DFT results

| Crystal | Symmetry | System | Functional | Remark | Result |
|---|---|---|---|---|---|
| CuMgInTe3 | Cm | - | Boltzmann equation in r²SCAN+rVV10 | - | relative coherence contribution to the lattice thermal conductivity at 300 K (BTE, r2SCAN) 0.69 %; max-to-min anisotropy ratio of the phonon thermal conductivity at 300 K from r²SCAN BTE calculations 1.31; lowest principal lattice thermal conductivity at 300 K from the phonon Boltzmann equation with r2SCAN force constants 5.50 W m⁻¹ K⁻¹; mean relative phonon linewidth at 300 K (dispersion-corrected r2SCAN) 1.4 %; mean κ_lat at T = 300 K obtained by solving the phonon Boltzmann equation with r2SCAN force constants 6.19 W m⁻¹ K⁻¹ |
| rhombohedral Pt3Te2 | R32, #155 | - | r²SCAN+rVV10 | - | magnetic moment per atom 0.00 μ_B/atom |
| tetragonal Tl4AuDy5 | P4/mmm, #123 | - | DFT (PBEsol) | 4f moments left out | magnetic moment per atom 0.00 μ_B/atom |
| hexagonal Zn5Ag | P-62m, #189 | - | DFT (PBEsol) | - | rigidity modulus 57 GPa; elastic modulus (E) 144 GPa |
| monoclinic HgAg2GeSe2S2 | C2, #5 | - | HSE06 hybrid DFT | - | computed minimum direct band gap 0.90 eV; density 5.92 g/cm³; E_hull (compound itself excluded from the hull) 12 meV per atom |
| orthorhombic CuHf | Cmcm, #63 | - | rev-vdW-DF2 | - | formation energy per atom -0.13 eV atom⁻¹ |
| Ta6C3N | R3 | - | r2SCAN meta-GGA | - | K_0 302 GPa |
| tetragonal AlGaMg | I41/amd, #141 | (116) facet | r2SCAN meta-GGA | - | electron work function 3.80 eV |
| orthorhombic In2PtBa | Cmcm, #63 | - | the bands' velocities (r²SCAN, with PBEsol's spin-orbit correction) | - | Drude plasma frequency calculated with r2SCAN 3.57 eV |
| Cs2Se | Pnma | (102) surface | r²SCAN+rVV10 | - | surface energy γ 0.31 J m⁻² |
| tetragonal CaB2C2 | I4/mcm, #140 | - | HSE06 hybrid DFT | - | computed minimum direct band gap 1.66 eV |
| tetragonal Ba2OTe | P4/nmm, #129 | (001) facet | r2SCAN meta-GGA | - | surface energy γ 0.10 J m⁻² |
| orthorhombic Al4Mn3 | Immm, #71 | (110) facet | r2SCAN meta-GGA | - | electron work function 4.47 eV |
| Na2CeO3 | C2/c | - | r2SCAN meta-GGA | - | computed minimum direct band gap 2.64 eV |
| tetragonal In4SbTe3 | I4/mmm, #139 | - | r²SCAN, with independent particles | - | optical constant k of the film at 193 nm 1.79; optical constant n of the film at a wavelength of 193 nm 1.23 |
| monoclinic Bi2AsS2 | C2/m, #12 | - | r²SCAN+rVV10 | - | κ_L along a at 300 K (BTE, r2SCAN) 1.18 W m⁻¹ K⁻¹; κ_lat,b (300 K, BTE, r2SCAN) 3.49 W m⁻¹ K⁻¹; lattice thermal conductivity along the c axis at 300 K (BTE, r2SCAN) 1.31 W m⁻¹ K⁻¹; phonon mean free path at 50% cumulative lattice thermal conductivity at 300 K (BTE, r2SCAN) 24.2 nm; lattice contribution to the thermal conductivity at 300 K (directional average, single isotope per element, r2SCAN + BTE) 2.01 W m⁻¹ K⁻¹; four-phonon scattering fraction for heat-carrying modes at 300 K from the Boltzmann transport equation with r2SCAN 12.1 % |
| BaPdGa6 | P4/mmm | - | anisotropic Eliashberg theory in PBEsol | - | anisotropic Eliashberg T_c 0.5 K |
| As2Te2Se | R-3m | - | HSE06+D3 | - | formation energy per atom -0.05 eV atom⁻¹ |
| monoclinic MoZnBaF7 | P21/c, #14 | - | r2SCAN meta-GGA | - | cell volume per atom 13.8 A^3/atom |
| orthorhombic In2Sr3P4 | Pnnm, #58 | - | HSE06 hybrid DFT | - | computed minimum direct band gap 1.33 eV |
| LiSrTl4 | Cmcm | (150) surface | r2SCAN meta-GGA | - | electron work function 3.39 eV |
| orthorhombic ScCuBaS3 | Cmcm, #63 | - | HSE06 hybrid DFT | - | HSE06 lattice thermal conductivity in the a direction at 300 K from the phonon BTE 4.08 W m⁻¹ K⁻¹; κ_L along b at 300 K (BTE, HSE06) 2.16 W m⁻¹ K⁻¹; κ_L along c at 300 K (HSE06, phonon BTE) 2.46 W m⁻¹ K⁻¹; Λ_50 at 300 K (phonon BTE, HSE06) 14.9 nm; isotropic average of κ_l at 300 K in the absence of isotopic disorder (HSE06 Boltzmann transport calculation) 2.92 W m⁻¹ K⁻¹; fraction of the scattering of heat-carrying phonons arising from four-phonon (4ph) processes in an HSE06 Boltzmann transport calculation at 300 K 9.1 % |
| Mg3Ag | P63/mmc | (10-10) surface | r2SCAN meta-GGA | - | surface energy γ 0.80 J m⁻² |
| tetragonal Bi3Sc4Se | P4/mmm, #123 | spin-orbit: if heavy | the Boltzmann equation for a metal (on r²SCAN's electron-phonon coupling, with PBEsol's spin-orbit correction) | - | r2SCAN electron-phonon resistivity at 300 K, SOC-corrected where applicable 69.71 μΩ-cm; electrical resistivity due to phonon scattering at 300 K in the direction of highest conductivity (r²SCAN plus any spin-orbit coupling correction) 68.36 μΩ-cm; maximum-to-minimum directional resistivity ratio from r2SCAN with any spin-orbit coupling correction 1.06; r2SCAN electron mean free path at 300 K, including any spin-orbit correction 5.0 nm; Drude relaxation time at 300 K (r2SCAN, with any spin-orbit correction) 9.1 fs; ρ(300 K) for 8 nm × 8 nm wire (r2SCAN, SOC-corrected where applicable) 101.7 μΩ-cm |
| hexagonal Ni5Ca | P6/mmm, #191 | - | r²SCAN, for the best-conducting or the mean polarisation | - | energy of the lowest-lying plasmon mode for the most conducting or the mean polarization 8.01 eV |
| Pr2Au3In5 | Cmc21 | - | r2SCAN meta-GGA | - | cell volume per atom 23.6 A^3/atom |
| rhombohedral Ca2TeI2 | R-3m, #166 | - | HSE06+D3 | - | cell volume per atom 35.0 A^3/atom |
| orthorhombic Ni5Cs6F16 | Cmce, #64 | - | r2SCAN meta-GGA | - | formation energy per atom -2.62 eV atom⁻¹ |
| monoclinic TaAlSrO5 | C2/c, #15 | - | r²SCAN+rVV10 | - | rigidity modulus 59 GPa; elastic modulus (E) 155 GPa |
| hexagonal Ti3GeN2 | P63/mmc, #194 | - | G₀W₀@r²SCAN | - | hot-electron lifetime at 2 eV (G0W0) 3.7 fs; inelastic mean free path (IMFP) of 2 eV electrons from G₀W₀ 0.7 nm; inelastic mean free path (IMFP) of 5 eV electrons from G₀W₀ 0.3 nm; G0W0 quasiparticle lifetime of holes 2 eV below the Fermi level 5.3 fs; hot-hole inelastic mean free path λ_h at 2 eV from one-shot GW 2.8 nm |
| SrZnSbF | P4/nmm | - | r2SCAN meta-GGA | - | κ_L along a at 300 K (BTE, r2SCAN) 3.16 W m⁻¹ K⁻¹; κ_lat,b (300 K, BTE, r2SCAN) 3.16 W m⁻¹ K⁻¹; lattice thermal conductivity along the c axis at 300 K (BTE, r2SCAN) 1.25 W m⁻¹ K⁻¹; phonon mean free path at 50% cumulative lattice thermal conductivity at 300 K (BTE, r2SCAN) 12.4 nm; lattice contribution to the thermal conductivity at 300 K (directional average, single isotope per element, r2SCAN + BTE) 2.53 W m⁻¹ K⁻¹; four-phonon scattering fraction for heat-carrying modes at 300 K from the Boltzmann transport equation with r2SCAN 12.2 % |
| tetragonal Ag2Pd5Th | I4/mmm, #139 | - | Ziman's formula (on r²SCAN's electron-phonon coupling, with PBEsol's spin-orbit correction) | - | (1/ρ)(dρ/dT) of the phonon-limited resistivity at 300 K in r2SCAN with any SOC correction 0.347 % per K |